[r²SCAN] amorphous Fe7CoB2 (remark: a learned potential made the glass): mass density = 7.465 g/cm3, mean coordination = 12.3, mean bond length ⟨d⟩ = 2.470 Å, formation energy = 0.0172 eV per atom
[r2SCAN+rVV10] amorphous Al35.8La4.4Y3.5O38.3N18 (remark: a learned potential made the glass): mass density = 3.757 g/cm3, modulus of elasticity = 150 GPa, mean number of nearest neighbours around a cation = 4.65, mean bond length ⟨d⟩ = 1.993 Å, formation energy = -2.67 eV per atom
[r2SCAN+rVV10] amorphous tantalum barium oxide (Ta0.67Ba0.33O2.005) (remark: a learned potential made the glass): mass density = 6.883 g/cm3, modulus of elasticity = 62.0 GPa, mean number of nearest neighbours around a cation = 6.31, mean bond length ⟨d⟩ = 2.306 Å, formation energy = -3.18 eV per atom
[r2SCAN+rVV10] amorphous Hf57Si35Sr8 oxide (remark: a learned potential made the glass): mass density = 6.463 g/cm3, modulus of elasticity = 105 GPa, mean number of nearest neighbours around a cation = 5.57, mean bond length ⟨d⟩ = 2.037 Å, formation energy = -3.42 eV per atom
[r2SCAN+rVV10] amorphous Y24.4Hf16.3O39.8N19.6 (remark: a learned potential made the glass): mass density = 6.925 g/cm3, modulus of elasticity = 120 GPa, mean number of nearest neighbours around a cation = 5.77, mean bond length ⟨d⟩ = 2.233 Å, formation energy = -3.07 eV per atom
[r2SCAN+rVV10] amorphous Si61Al24Li15 oxide (remark: a learned potential made the glass): mass density = 2.394 g/cm3, modulus of elasticity = 72.8 GPa, mean number of nearest neighbours around a cation = 4.00, mean bond length ⟨d⟩ = 1.722 Å, formation energy = -2.96 eV per atom
[r2SCAN+rVV10] amorphous aluminum germanium oxide (Al0.54Ge0.46O1.73) (remark: a learned potential made the glass): mass density = 3.864 g/cm3, modulus of elasticity = 113 GPa, mean number of nearest neighbours around a cation = 4.57, mean bond length ⟨d⟩ = 1.806 Å, formation energy = -2.44 eV per atom
[r2SCAN+rVV10] amorphous Al-Ca-Ge-O (cation ratio Al:Ca:Ge = 78:12:10) (remark: a learned potential made the glass): mass density = 3.275 g/cm3, modulus of elasticity = 129 GPa, mean number of nearest neighbours around a cation = 4.81, mean bond length ⟨d⟩ = 1.911 Å, formation energy = -3.07 eV per atom